Calculated properties

[r2SCAN+U, quasi-harmonic to first order] YMoO3 (Pnma): directionally averaged coefficient of linear thermal expansion αL at 300 K from r2SCAN+U = 7.0 ×10⁻⁶ K⁻¹, r²SCAN+U average coefficient of linear thermal expansion between 300 and 1000 K = 8.1 ×10⁻⁶ K⁻¹, Grüneisen γ (r²SCAN+U, 300 K) = 1.40, r2SCAN+U thermal pressure coefficient at 300 K = 3.71 MPa/K